Computed values

La₃Fe₆SiGe₂ in C2/m, No. 12 by r2SCAN => calculated density 6.617 g/cm^3, average distance from each atom to its closest neighbor 2.516 Å, unit-cell edge length a 7.232 Å, b 12.53 Å, unit-cell parameter c 5.663 Å, β (conventional cell) 115.2 deg
TiTaWCu in F4̄3m, No. 216 by r2SCAN => calculated density 12.70 g/cm^3, average distance from each atom to its closest neighbor 2.725 Å, unit-cell edge length a 6.292 Å, average Cu-site bond length (8 nearest neighbors) 2.725 Å
TaNb₅ in Cmmm, No. 65 by r2SCAN => calculated density 9.910 g/cm^3, average distance from each atom to its closest neighbor 2.851 Å, unit-cell edge length a 4.677 Å, b 9.919 Å, unit-cell parameter c 4.664 Å, average Nb-site bond length (8 nearest neighbors) 2.860 Å
BaSr3Cl8 in Pm-3m by r2SCAN => calculated density 3.194 g/cm^3, average distance from each atom to its closest neighbor 3.054 Å, unit-cell edge length a 7.084 Å, average distance from Sr to its 8 nearest neighbors 3.047 Å, average distance from Ba to its 8 nearest neighbors 3.129 Å
CaZnSi in I4₁md, No. 109 by r2SCAN => calculated density 3.507 g/cm^3, average distance from each atom to its closest neighbor 2.662 Å, unit-cell edge length a 4.183 Å, unit-cell parameter c 14.46 Å, average Ca-site bond length (12 nearest neighbors) 3.193 Å
La3YTe4F4 in P2/m by HSE06 => calculated density 5.501 g/cm^3, average distance from each atom to its closest neighbor 2.783 Å, unit-cell edge length a 7.451 Å, b 4.326 Å, unit-cell parameter c 10.52 Å, β (conventional cell) 103.5 deg
Pb₃GeSSe₃ in Cm, No. 8 by HSE06 => calculated density 7.270 g/cm^3, average distance from each atom to its closest neighbor 2.791 Å, unit-cell edge length a 14.35 Å, b 4.215 Å, unit-cell parameter c 7.358 Å, β (conventional cell) 98.65 deg
In₃Ga₂B₂N₇ in R3m, No. 160 by r2SCAN => calculated density 6.178 g/cm^3, average distance from each atom to its closest neighbor 1.815 Å, unit-cell edge length a 3.188 Å, unit-cell parameter c 55.30 Å, mean first-shell distance ⟨R⟩ for the N site 1.938 Å
HfPtNiCu in F4̄3m, No. 216 by r2SCAN => calculated density 14.06 g/cm^3, average distance from each atom to its closest neighbor 2.669 Å, unit-cell edge length a 6.164 Å, average Cu-site bond length (8 nearest neighbors) 2.669 Å
NaTlTe₂ in P4̄m2, No. 115 by HSE06 => calculated density 5.046 g/cm^3, average distance from each atom to its closest neighbor 2.919 Å, unit-cell edge length a 4.609 Å, unit-cell parameter c 7.475 Å, average Tl-site bond length (4 nearest neighbors) 2.868 Å
KCaSb in P4/nmm, No. 129 by r2SCAN => calculated density 2.834 g/cm^3, average distance from each atom to its closest neighbor 3.287 Å, unit-cell edge length a 5.334 Å, unit-cell parameter c 8.275 Å, average Sb-site bond length (5 nearest neighbors) 3.236 Å
MgZnGeO₄ in Imma, No. 74 by r2SCAN => calculated density 5.229 g/cm^3, average distance from each atom to its closest neighbor 1.919 Å, unit-cell edge length a 5.868 Å, b 5.879 Å, unit-cell parameter c 8.334 Å, average Ge-site bond length (6 nearest neighbors) 1.924 Å
La₃YIn₄S₁₂ in Pm, No. 6 by r2SCAN => calculated density 4.827 g/cm^3, average distance from each atom to its closest neighbor 2.637 Å, unit-cell edge length a 6.616 Å, b 9.631 Å, unit-cell parameter c 7.287 Å, β (conventional cell) 90.33 deg
Mg2CuAgAl2 in C2/m by r2SCAN => calculated density 4.515 g/cm^3, average distance from each atom to its closest neighbor 2.704 Å, average distance from Cu to its 12 nearest neighbors 2.838 Å, average distance from Ag to its 12 nearest neighbors 2.837 Å
PdNb₂S₄Se₂ in C2/m, No. 12 by r2SCAN+D3(BJ) => calculated density 5.304 g/cm^3, average distance from each atom to its closest neighbor 2.425 Å, unit-cell edge length a 12.14 Å, b 3.301 Å, unit-cell parameter c 9.951 Å, β (conventional cell) 114.8 deg
NaAgGa₂O₄ in R3̄m, No. 166, 1/1 superlattice by PBEsol => calculated density 5.720 g/cm^3, average distance from each atom to its closest neighbor 2.027 Å, unit-cell edge length a 3.006 Å, unit-cell parameter c 37.20 Å, average distance from Ag to its 2 nearest neighbors 2.079 Å, average distance from Na to its 2 nearest neighbors 2.092 Å
CaZnIn in C2/m, No. 12 by r2SCAN => calculated density 5.145 g/cm^3, average distance from each atom to its closest neighbor 2.839 Å, unit-cell edge length a 10.98 Å, b 4.640 Å, unit-cell parameter c 7.451 Å, β (conventional cell) 131.5 deg
Si₄Sn₃Ge in P1, No. 1 by HSE06 => calculated density 4.442 g/cm^3, average distance from each atom to its closest neighbor 2.456 Å, unit-cell edge length a 5.889 Å, b 5.892 Å, unit-cell parameter c 7.131 Å, average distance from Ge to its 4 nearest neighbors 2.547 Å
Ta₇Ir in I4/mmm, No. 139 by r2SCAN => calculated density 17.46 g/cm^3, average distance from each atom to its closest neighbor 2.810 Å, unit-cell edge length a 4.598 Å, unit-cell parameter c 13.12 Å, mean first-shell distance ⟨R⟩ for the Ta site 2.977 Å
SrZrO₃ in R3̄c, No. 167 by HSE06 => calculated density 5.440 g/cm^3, average distance from each atom to its closest neighbor 2.176 Å, unit-cell edge length a 5.820 Å, unit-cell parameter c 14.16 Å, average Zr-site bond length (6 nearest neighbors) 2.090 Å; vs expt.: SrZrO3 (Pnma): density 5.48 g/cm³
Al₅PAs₄ in I4̄m2, No. 119 by r2SCAN => calculated density 3.452 g/cm^3, average distance from each atom to its closest neighbor 2.436 Å, unit-cell edge length a 3.987 Å, unit-cell parameter c 28.18 Å, average Al-site bond length (4 nearest neighbors) 2.441 Å
Hf₃ZrC₄ in Pmmm, No. 47 by r2SCAN => calculated density 11.12 g/cm^3, average distance from each atom to its closest neighbor 2.320 Å, unit-cell edge length a 3.290 Å, b 4.653 Å, unit-cell parameter c 6.582 Å, average Zr-site bond length (6 nearest neighbors) 2.337 Å
HfSn₂ in I4/mcm, No. 140 by r2SCAN => calculated density 8.900 g/cm^3, average distance from each atom to its closest neighbor 2.999 Å, unit-cell edge length a 7.197 Å, unit-cell parameter c 5.993 Å, average Hf-site bond length (10 nearest neighbors) 3.000 Å
MgZnO₂ in C222, No. 21 by r2SCAN => calculated density 4.279 g/cm^3, average distance from each atom to its closest neighbor 1.968 Å, unit-cell edge length a 4.527 Å, b 13.74 Å, unit-cell parameter c 4.554 Å, average Mg-site bond length (4 nearest neighbors) 1.964 Å